DFT results

compound	symmetry	functional	formation energy [eV per atom]
GaAlO3	#221	SevenNet-l3i5 (machine-learned potential)	-1.6